- formation of H3Si–SiHCl–SiH3 from SiHCl and H3Si–SiH3 by insertion: r2SCAN (PySCF) insertion barrier height 1.86 kJ/mol, reaction energy ΔE -202.61 kJ/mol, singlet-triplet energy gap ΔE_ST of the attacker 103.00 kJ/mol
- antimony migration along the Si⁰–Si³⁺–O pathway in model A of the interface between (110) silicon and SiO2 (entry 43, with Si–Si bond length 2.37 Å and Si–O–Si bond angle 145°) under an applied strain of -7.0%: PET-MAD (a learned potential) reaction energy of the hop -0.406 eV, migration barrier height ΔE_m 0 eV
- O/Ni/Cu/Ni(111) at +4.8% strain: the mean of r2SCAN and BEEF-vdW (remark: may be unconverged) adsorption-induced work-function shift ΔΦ at θ = 1/4 ML 0.71 eV
- sample 10 of the Si0.5Ge0.5/amorphous Ti0.50(Si,Ge)0.50 junction with Si replaced by S at site 1 of plane 1 (neighbour shell of 2 Ti, 2 Ge and 1 Si): a tunnelling model on HSE06 + spin-orbit coupling log₁₀ of contact resistivity ρ_c in Ω-cm² -9.01